First-principles data

ordered In$_{0.5}$Ga$_{0.5}$Se, 2D slab by HSE06 hybrid DFT => calculated band gap 2.6 eV
Fe$_7$Ni (Im$\bar{3}$m), +1.6% biaxial strain in the (111) plane by DFT (PBEsol) => net moment 2.4 μB per atom
MgCdMnO$_3$ (P3m1), on the lattice of MgCdZnO3 by PW91 => net moment 0.8 μB per atom
Rb2Ni3Ge5O14 (P-1) by r2SCAN meta-GGA => net moment 0.2 μB per atom
ordered NbS$_{1.25}$Se$_{0.75}$ (P3m1), +2% biaxial strain in the (0001) plane by r2SCAN+D3(BJ) => calculated band gap 0.0 eV
WMo$_6$C$_7$ (P$\bar{6}$m2), at 2 GPa by DFT (PBEsol) => density of states within about 0.4 eV of the Fermi level 0.215 states/eV per atom
Hf$_3$Ge$_2$SiN$_8$ (Pm) by AM05 (remark: doubtful) => hole mass (harmonic mean over directions) 1.604 m_e
rhombohedral CsGeCl3 (R3m), +1.5% uniaxial strain along [1-100] by DFT (PBE) => energy relative to the unstrained cell 0.199 meV/atom, uniaxial stress, positive in tension 0.173 GPa
Cd4HgS5 (Imm2), +1% biaxial strain in the (001) plane by PET-MAD-S 1.6+D3(BJ) (machine-learned potential) => lowest optical phonon at the zone centre (negative if imaginary) 23.55 cm⁻¹
perovskite-type rubidium niobate (Amm2), +1.2% uniaxial strain along [001] by GW (G0W0@PBE) => calculated band gap 3.7 eV
GaAl2N3 (Immm) by r2SCAN meta-GGA => mean electron mass 0.38 electron masses
ordered W$_{0.75}$Mo$_{0.25}$O$_3$ (Pmm2), -0.8% biaxial strain in the (001) plane by DFT (PBEsol) => lowest optical phonon at the zone centre (negative if imaginary) -193.4 cm⁻¹